Computed values

* PbGaNaO₄ (I4̄, No. 82): LDA (remark: doubtful: it relaxed to a cell whose proportions differ from the given one's by over 8%) elastic constant C44 10.72 GPa, Poisson's ratio (Hill average) 0.388, longitudinal speed of sound in a polycrystal 2.949 km/s, transverse speed of sound in a polycrystal 1.263 km/s, elastic Debye temperature 170.3 K
* pyrite-type MgO₂: HSE (remark: without LO-TO splitting) highest zone-center phonon frequency 982 cm⁻¹
* AlAuZr (P6̄m2, No. 187): r²SCAN highest zone-centre vibration of the computed cell 333.7 cm⁻¹
* SrAuZn2Ge (I4mm): PET-OMat-S (machine-learned potential) shear modulus (Hill average) 21.52 GPa, Young's modulus (Hill average) 57.59 GPa, elastic constant C11 94.46 GPa, elastic constant C12 26.10 GPa, elastic constant C13 52.46 GPa, elastic constant C33 85.28 GPa
* YAgO2 (P63/mmc), at 4 GPa: GGA-PBEsol lowest optical phonon at the zone centre (negative if imaginary) 22.00 cm⁻¹, mean electronic relative permittivity 5.231, long-wavelength refractive index (mean over directions) 2.287, birefringence (extraordinary less ordinary index) -0.096
* ordered Mg₀.₇₅Zn₀.₂₅Se (P4̄3m, No. 215): PET-OMat-S (machine-learned potential) shear modulus (Hill average) 18.50 GPa, Young's modulus (Hill average) 49.08 GPa, highest zone-centre vibration of the computed cell 297.3 cm⁻¹, energy of mixing from ZnSe and MgSe in the F-43m structure 8.929 meV/atom, Poisson's ratio (Hill average) 0.326, longitudinal speed of sound in a polycrystal 4.459 km/s
* InNiPtSc (I4̄m2, No. 119): HSE density of states within about 0.4 eV of the Fermi level 0.417 states/eV per atom, highest zone-centre vibration of the computed cell 245.9 cm⁻¹
* AlCu₂Mo (P6₃/mmc, No. 194): SevenNet-0 (machine-learned potential) lowest optical phonon at the zone centre (negative if imaginary) -85.04 cm⁻¹
* Ti2TaAlC2 (P63mc): r²SCAN resistivity from phonons at 300 K (in the basal plane) 25.68 μΩ cm, resistivity from phonons at 300 K (along c) 45.70 μΩ cm, electron-phonon coupling constant λ 0.272, electrons' mean free path at 300 K 7.892 nm
* Cu₈Ag (I4/mmm, No. 139), +1.6% isotropic strain within the (001) plane: GGA-PBEsol (remark: without LO-TO splitting) highest zone-center phonon frequency 255 cm⁻¹
* Ru₂Nb₂TaN₅ (P3m1, No. 156): optB88-vdW formation energy -0.46 eV per atom
* ReB₂ (R3̄m, No. 166): r²SCAN density of states within about 0.2 eV of the Fermi level 0.265 states/eV per atom
* YNaO₂ (P6₃/mmc, No. 194): GGA-PBEsol calculated band gap 3.95 eV
* Te₃SeO₈ (C2, No. 5), under 2 GPa: HSE (remark: without LO-TO splitting) highest zone-center phonon frequency 852 cm⁻¹
* CaB₂HfO₆ (R3̄c, No. 167), -2.4% isotropic strain within the (0001) plane: r²SCAN (remark: without LO-TO splitting) highest zone-center phonon frequency 1281 cm⁻¹
* YSH (P6₃/mmc, No. 194), -1% isotropic strain within the (112̄0) plane: HSE lattice constant a 3.728 Å, lattice constant c 7.316 Å, density 4.566 g/cm³, mean distance to the nearest neighbour 2.371 Å, shortest distance from Y to its first shell of neighbours 2.149 Å, longest distance from Y to its first shell of neighbours 2.167 Å